Relaxed structures from a DFT study of B on Si's site next to interstitial C in SiC (P63mc)

They can include metastable forms and reference structures, such as a clean host or a free molecule. Learned potentials proposed many of the starting structures, and made any amorphous part.

A periodic cell (BC201Si199, charge -1), relaxed in r2SCAN:
401
Lattice="15.3893 0 0 -7.6947 13.3275 0 0 0 20.1545" pbc="T T T"
Si 9.232 0.002 0.003
Si 12.311 0.001 -0.001
Si -1.54 2.666 -0.002
Si 7.692 2.667 0.004
Si 10.77 2.668 0.004
Si -0.001 5.331 -0.001
Si 6.153 5.332 0.001
Si 9.23 5.333 0.007
Si 12.308 5.332 0.004
Si -4.619 7.998 0.004
Si -1.541 7.997 0.003
Si 1.539 7.997 0.001
Si 4.616 7.997 -0.001
Si 7.693 7.998 0.001
Si 0 10.662 0.001
Si 3.077 10.662 0.001
C 9.236 0 1.892
C 12.314 -0.001 1.888
C -1.537 2.664 1.886
C 1.544 2.663 1.882
C 4.622 2.664 1.883
C 7.699 2.664 1.893
C 10.774 2.666 1.892
C -3.077 5.329 1.892
C 0.002 5.329 1.888
C 3.082 5.329 1.886
C 6.159 5.33 1.89
C 9.236 5.33 1.896
C -4.614 7.994 1.893
C -1.538 7.994 1.892
C 1.542 7.995 1.889
C 4.619 7.995 1.888
C 7.697 7.995 1.89
C -6.152 10.658 1.883
C -3.074 10.659 1.887
C 0.004 10.66 1.891
C 3.081 10.66 1.889
C 6.16 10.66 1.886
C -7.69 13.325 1.882
C -4.61 13.324 1.879
C -1.534 13.326 1.887
Si 0.004 1.775 2.513
Si 3.085 1.772 2.51
Si 6.161 1.775 2.52
Si 9.24 1.777 2.528
Si 12.314 1.776 2.52
Si -1.537 4.441 2.52
Si 1.543 4.44 2.515
Si 4.62 4.44 2.519
Si 7.697 4.441 2.525
Si 10.776 4.441 2.529
Si -3.075 7.103 2.528
Si 0.004 7.107 2.519
Si 3.081 7.105 2.52
Si 6.159 7.106 2.521
Si 9.236 7.106 2.525
Si -4.612 9.771 2.52
Si -1.535 9.77 2.522
Si 1.543 9.771 2.522
Si 4.621 9.772 2.52
Si 7.699 9.772 2.519
Si -6.148 12.435 2.51
Si -3.071 12.435 2.515
Si 0.005 12.437 2.522
Si 3.081 12.437 2.519
Si 6.16 12.437 2.515
C 0.009 1.772 4.402
C 3.094 1.767 4.398
C 6.168 1.772 4.414
C 9.247 1.777 4.427
C 12.317 1.774 4.412
C -1.534 4.439 4.412
C 1.547 4.437 4.406
C 4.624 4.437 4.413
C 7.701 4.44 4.42
C 10.779 4.439 4.426
C -3.071 7.096 4.427
C 0.007 7.106 4.41
C 3.085 7.103 4.415
C 6.162 7.105 4.416
C 9.239 7.104 4.42
C -4.606 9.766 4.414
C -1.529 9.766 4.416
C 1.548 9.768 4.417
C 4.625 9.77 4.415
C 7.703 9.77 4.413
C -6.139 12.43 4.398
C -3.062 12.43 4.407
C 0.012 12.435 4.416
C 3.084 12.434 4.41
C 6.165 12.435 4.406
Si -1.533 2.662 5.031
Si 1.556 2.653 5.02
Si 4.627 2.658 5.036
Si 7.705 2.662 5.045
Si 0.007 5.328 5.03
Si 3.083 5.324 5.038
Si 6.161 5.327 5.041
Si 9.24 5.328 5.048
Si -4.609 7.99 5.045
Si -1.531 7.988 5.044
Si 1.546 7.99 5.041
Si 4.623 7.993 5.04
Si 7.7 7.994 5.041
Si -6.144 10.657 5.036
Si -3.067 10.655 5.038
Si 0.01 10.656 5.041
Si 3.087 10.659 5.041
Si 6.165 10.661 5.038
Si -7.675 13.319 5.02
Si -4.6 13.318 5.026
Si -1.527 13.322 5.038
Si 1.551 13.325 5.044
Si 4.623 13.323 5.03
Si 10.79 2.666 5.061
Si -3.07 5.316 5.061
C 1.569 2.645 6.891
C -1.521 2.655 6.91
C 4.633 2.656 6.921
C 7.709 2.662 6.932
C 0.008 5.325 6.909
C 3.085 5.321 6.925
C 6.161 5.327 6.929
C 9.24 5.327 6.936
C -4.607 7.986 6.932
C -1.529 7.983 6.932
C 1.547 7.987 6.931
C 4.623 7.993 6.928
C 7.701 7.994 6.929
C -6.14 10.653 6.921
C -3.062 10.651 6.925
C 0.013 10.654 6.93
C 3.091 10.66 6.931
C 6.168 10.661 6.925
C -7.662 13.312 6.891
C -4.59 13.312 6.908
C -1.521 13.32 6.925
C 1.555 13.326 6.932
C 4.626 13.324 6.909
C 10.8 2.67 6.96
C 12.321 5.305 6.96
Si 1.569 0.871 7.536
Si 13.883 0.873 7.504
Si 0.03 3.533 7.504
Si 4.634 0.88 7.554
Si 7.709 0.885 7.562
Si 10.791 0.891 7.569
Si 3.091 3.539 7.56
Si 6.165 3.549 7.56
Si 12.363 3.524 7.641
Si 9.247 3.551 7.572
Si -1.532 6.202 7.569
Si 1.54 6.201 7.557
Si 4.618 6.214 7.56
Si 7.698 6.218 7.563
Si 10.782 6.209 7.572
Si -3.068 8.875 7.562
Si 0.008 8.875 7.561
Si 3.085 8.881 7.56
Si 6.161 8.886 7.56
Si 9.243 8.88 7.56
Si -4.601 11.541 7.554
Si -1.526 11.543 7.559
Si 1.552 11.549 7.561
Si 7.714 11.547 7.56
Si 4.634 11.559 7.557
C 13.965 0.895 9.346
C 0.052 3.452 9.346
C 1.606 0.85 9.416
C 4.642 0.879 9.448
C 3.099 3.533 9.449
C -4.596 11.533 9.448
C 7.724 11.543 9.449
C 7.708 0.888 9.457
C 10.785 0.908 9.464
C 6.162 3.553 9.454
C 9.226 3.561 9.466
C -1.549 6.199 9.464
C 1.515 6.175 9.453
C 4.608 6.218 9.454
C 7.687 6.224 9.457
C 10.763 6.223 9.466
C -3.071 8.874 9.457
C 0.003 8.874 9.456
C 3.078 8.885 9.455
C 6.153 8.893 9.454
C 9.238 8.88 9.454
C -1.526 11.543 9.454
C 1.55 11.553 9.456
C 4.643 11.594 9.453
C 12.328 3.544 9.593
C -0.75 2.21 9.945
Si 0.042 0.038 10.065
Si 9.249 0.006 10.081
Si 12.369 0.074 10.067
Si 1.527 2.61 10.065
Si 4.622 2.66 10.072
Si 7.692 2.666 10.082
Si 10.75 2.677 10.118
Si -0.035 5.244 10.067
Si 3.07 5.303 10.071
Si 6.148 5.33 10.076
Si 9.223 5.337 10.086
Si 12.29 5.345 10.118
Si -4.619 7.999 10.082
Si -1.536 7.98 10.081
Si 1.534 7.972 10.074
Si 4.616 7.997 10.075
Si 7.692 8.004 10.076
Si -6.148 10.661 10.072
Si -3.067 10.652 10.076
Si 0.011 10.656 10.077
Si 3.096 10.678 10.074
Si 6.176 10.683 10.071
Si -4.588 13.311 10.063
Si -1.525 13.323 10.076
B 13.462 2.89 10.536
C 15.37 0.001 11.948
C 1.528 2.682 11.948
C 3.073 0.003 11.957
C 6.153 0 11.967
C 9.227 0.005 11.972
C 12.31 0.039 11.97
C 4.603 2.664 11.964
C 7.67 2.669 11.972
C 10.712 2.676 12.002
C -0.034 5.313 11.97
C 3.064 5.331 11.963
C 6.142 5.335 11.967
C 9.213 5.343 11.976
C 12.272 5.378 12.002
C -1.547 8 11.972
C 1.532 7.992 11.963
C 4.609 8.001 11.965
C 7.684 8.007 11.967
C 10.757 8.016 11.972
C -6.161 10.675 11.964
C -3.079 10.665 11.967
C 0 10.662 11.966
C 3.078 10.671 11.963
C 6.149 10.674 11.963
C 13.664 2.773 12.09
Si -0.084 1.825 12.428
Si 3.051 1.784 12.585
Si 6.136 1.778 12.596
Si 9.197 1.781 12.612
Si 1.52 4.439 12.588
Si 4.6 4.441 12.592
Si 7.677 4.447 12.6
Si 10.747 4.457 12.617
Si -3.1 7.138 12.612
Si -0.01 7.1 12.591
Si 3.071 7.106 12.591
Si 6.147 7.113 12.594
Si 9.221 7.121 12.6
Si -4.628 9.79 12.596
Si -1.541 9.777 12.596
Si 1.538 9.774 12.591
Si 4.616 9.781 12.591
Si 7.688 9.789 12.592
Si -3.086 12.444 12.593
Si -0.004 12.44 12.596
Si -6.175 12.459 12.585
Si 3.08 12.452 12.591
Si 6.149 12.457 12.588
Si 12.23 1.8 12.667
Si -1.6 4.501 12.667
C -0.034 1.796 14.434
C 3.06 1.782 14.484
C 6.141 1.78 14.494
C 9.211 1.78 14.507
C 12.273 1.775 14.542
C 4.606 4.445 14.49
C 7.683 4.447 14.497
C -1.556 4.477 14.542
C 1.524 4.451 14.489
C 10.759 4.451 14.512
C -3.092 7.126 14.507
C -0.008 7.114 14.492
C 3.071 7.111 14.49
C 6.148 7.113 14.492
C 9.224 7.116 14.497
C -4.627 9.785 14.494
C -1.545 9.779 14.494
C 1.535 9.776 14.489
C 4.611 9.778 14.49
C 7.686 9.782 14.49
C -3.087 12.444 14.491
C -0.008 12.441 14.494
C 3.069 12.443 14.492
C 6.141 12.448 14.489
C -6.169 12.452 14.484
Si -0.017 0.032 15.086
Si 3.064 0.008 15.106
Si 6.146 0.003 15.113
Si 9.224 0.002 15.118
Si 12.298 0 15.129
Si 1.503 2.664 15.086
Si 4.598 2.668 15.109
Si 7.677 2.669 15.121
Si 10.748 2.671 15.139
Si 13.839 2.672 15.107
Si -0.007 5.343 15.129
Si 3.065 5.332 15.11
Si 6.143 5.335 15.114
Si 9.22 5.339 15.123
Si 12.294 5.35 15.139
Si -1.545 8.004 15.118
Si 1.533 7.999 15.111
Si 4.609 8.001 15.112
Si 7.685 8.005 15.114
Si 10.76 8.01 15.121
Si -3.085 10.669 15.113
Si -0.005 10.665 15.114
Si 3.072 10.666 15.111
Si 6.148 10.673 15.11
Si 9.223 10.677 15.109
C 3.071 0.004 16.999
C 6.15 0.002 17.004
C 9.228 0.002 17.009
C 12.303 -0.001 17.016
C 15.381 0.01 16.991
C 1.526 2.668 16.991
C 4.608 2.668 17.001
C 7.684 2.67 17.011
C 10.758 2.672 17.023
C 13.84 2.671 17.006
C -0.003 5.338 17.016
C 3.071 5.334 17.003
C 6.148 5.335 17.005
C 9.223 5.337 17.013
C 12.298 5.341 17.023
C -1.544 8.001 17.009
C 1.534 8 17.004
C 4.611 8 17.003
C 7.687 8.002 17.005
C 10.764 8.003 17.011
C -3.082 10.666 17.004
C -0.004 10.664 17.005
C 3.073 10.665 17.004
C 6.149 10.667 17.003
C 9.227 10.669 17.001
Si 1.53 0.894 17.623
Si 4.61 0.891 17.63
Si 7.689 0.891 17.636
Si 10.766 0.891 17.642
Si 13.845 0.894 17.632
Si -0.007 3.556 17.632
Si 3.066 3.554 17.625
Si 6.146 3.557 17.635
Si 9.222 3.56 17.645
Si 12.304 3.558 17.64
Si -1.544 6.224 17.642
Si 1.535 6.223 17.638
Si 4.61 6.222 17.633
Si 7.686 6.225 17.638
Si 10.762 6.227 17.645
Si -3.083 8.889 17.636
Si -0.004 8.887 17.636
Si 3.073 8.888 17.633
Si 6.15 8.89 17.633
Si 9.226 8.892 17.635
Si -4.622 11.555 17.63
Si -1.543 11.553 17.634
Si 1.535 11.553 17.636
Si 4.612 11.552 17.638
Si 7.688 11.561 17.625
C 1.538 0.889 19.523
C 4.616 0.889 19.526
C 7.693 0.89 19.532
C 10.77 0.89 19.536
C 13.849 0.89 19.53
C -0.002 3.555 19.53
C 3.075 3.555 19.525
C 6.153 3.556 19.531
C 9.229 3.557 19.539
C 12.308 3.556 19.536
C -1.542 6.221 19.536
C 1.539 6.222 19.533
C 4.615 6.221 19.53
C 7.691 6.222 19.534
C 10.767 6.222 19.539
C -3.08 8.885 19.532
C -0.001 8.885 19.533
C 3.076 8.886 19.53
C 6.154 8.886 19.53
C 9.231 8.886 19.531
C 4.615 11.55 19.533
C -4.618 11.551 19.526
C -1.539 11.551 19.531
C 1.538 11.552 19.533
C 7.693 11.553 19.525
Si 0 0.001 20.148
Si 3.077 0 20.146
Si 1.538 2.665 20.148
Si 4.615 2.666 20.149
Si -6.157 10.663 20.149
Si 6.155 0.001 20.152
Si 3.077 5.331 20.152
Si -3.079 10.662 20.152
Si 6.156 10.663 20.152
